First-principles data

* monoclinic HfO₂, tungsten substituting for hafnium adjacent to a hydrogen interstitial defect, in its lowest form at each charge: DD-r²SCAN (remark: the supercell may bias an open shell's anisotropy; not checked against measurements) slope of the formation energy with tensile biaxial strain in the (001) plane (charge -1, Fermi level at the valence band top) -85 meV/%, slope of the formation energy with tensile strain under uniaxial stress along [100] (charge -1, Fermi level at the valence band top) -86 meV/%
* beta-Si3N4 in P63/m, C on Si's site next to P on Si's site, in its lowest form at each charge: DFT-r2SCAN (remark: the supercell may bias an open shell's anisotropy; not checked against measurements) slope of the formation energy with tensile biaxial strain in the (001) plane (charge 0) 321 meV/%, slope of the formation energy with tensile strain under uniaxial stress along [100] (charge 0, minimum over orientations) 72 meV/%, slope of the formation energy with tensile strain under uniaxial stress along [100] (charge 0, maximum over orientations) 128 meV/%
* sapphire (Al₂O₃), molybdenum interstitial defect, in its lowest form at each charge: DFT-HSE06 (remark: the supercell may bias an open shell's anisotropy; not checked against measurements) slope of the formation energy with tensile biaxial strain in the (001) plane (charge +1, Fermi level at the valence band top) -331 meV/%, slope of the formation energy with tensile strain under uniaxial stress along [100] (charge +1, Fermi level at the valence band top, minimum over orientations) -128 meV/%, slope of the formation energy with tensile strain under uniaxial stress along [100] (charge +1, Fermi level at the valence band top, maximum over orientations) -106 meV/%
* HfZrO4 in Pc, Ti on Hf's site, an ordered alloy, in its lowest form at each charge: DFT-r2SCAN (remark: the supercell may bias an open shell's anisotropy; not checked against measurements) slope of the formation energy with tensile biaxial strain in the (001) plane (charge -1, Fermi level at the valence band top) 31 meV/%, slope of the formation energy with tensile strain under uniaxial stress along [100] (charge -1, Fermi level at the valence band top) 33 meV/%
* indium gallium zinc oxide InGaZnO₄ in P2/m, lithium substituting for zinc adjacent to tungsten substituting for indium, with its cations ordered, in its lowest form at each charge: DFT-r2SCAN (remark: the supercell may bias an open shell's anisotropy; not checked against measurements) slope of the formation energy with tensile biaxial strain in the (001) plane (charge +1, Fermi level at the valence band top) 120 meV/%, slope of the formation energy with tensile strain under uniaxial stress along [100] (charge +1, Fermi level at the valence band top) 20 meV/%
* α-quartz SiO₂ in P3₂21, silver substituting for silicon, in its lowest form at each charge: DD-r²SCAN (remark: the supercell may bias an open shell's anisotropy; not checked against measurements) slope of the formation energy with tensile biaxial strain in the (001) plane (charge 0) -85 meV/%, slope of the formation energy with tensile strain under uniaxial stress along [100] (charge 0, minimum over orientations) -67 meV/%, slope of the formation energy with tensile strain under uniaxial stress along [100] (charge 0, maximum over orientations) -7 meV/%
* beta-Ga2O3 in C2/m, F on O's site next to Mg on Ga's site, in its lowest form at each charge: DD-r²SCAN (remark: the supercell may bias an open shell's anisotropy; not checked against measurements) slope of the formation energy with tensile biaxial strain in the (001) plane (charge +1, Fermi level at the valence band top) -69 meV/%, slope of the formation energy with tensile strain under uniaxial stress along [100] (charge +1, Fermi level at the valence band top) -8 meV/%
* bixbyite In2O3 in Ia-3, vacancy of O, in its lowest form at each charge: DD-r²SCAN (remark: the supercell may bias an open shell's anisotropy; not checked against measurements) slope of the formation energy with tensile biaxial strain in the (001) plane (charge +1, Fermi level at the valence band top, minimum over orientations) -23 meV/%, slope of the formation energy with tensile biaxial strain in the (001) plane (charge +1, Fermi level at the valence band top, maximum over orientations) -17 meV/%, slope of the formation energy with tensile strain under uniaxial stress along [110] (charge +1, Fermi level at the valence band top, minimum over orientations) -27 meV/%, slope of the formation energy with tensile strain under uniaxial stress along [110] (charge +1, Fermi level at the valence band top, maximum over orientations) 10 meV/%
* MgO in Fm-3m, Mn on Mg's site, in its lowest form at each charge: DFT-r2SCAN (remark: the supercell may bias an open shell's anisotropy; not checked against measurements) slope of the formation energy with tensile biaxial strain in the (001) plane (charge 0) -51 meV/%, slope of the formation energy with tensile strain under uniaxial stress along [110] (charge 0) -24 meV/%